Computed values

Compound & Case & Functional & Remark & ⁶⁹Ga isotropic hyperfine coupling [MHz] & Axial hyperfine coupling constant b of ⁶⁹Ga (with A∥ = a + 2b) [MHz] \\
\hline
wurtzite gallium nitride & (V$_{N}$–Sc$_{Ga}$) defect complex, charge +2, spin 1/2, about Cs symmetry, nucleus: Ga with 3 N at 1.88 to 1.90 Å, 3.34 Å from the atom with the most spin, mean of 2 alike & PBEsol on HSE06 geometries & the isotropic part lacks core polarization & 54.0 & 26.3 \\